Calculated properties

Crystal; Space group; System; Theory; Result
FeAlGe; P4/nmm; -; r2SCAN; "a-axis lattice constant 3.940 Å; cell length c 5.445 Å; density ρ 6.108 g/cc; mean nearest-neighbor separation 2.438 Å; closest atom–atom distance 2.424 Å"
Mo2V2S5Te3; Cm; Sb substituting for Te (site 3 of 3), 1 in 6; r2SCAN+D3(BJ); "a-axis lattice constant 26.62 Å; b lattice parameter 3.242 Å; cell length c 5.671 Å; mean distance between the dopant and its 3 nearest neighbours 2.805 Å; relative variation of the volume per atom -0.590 %"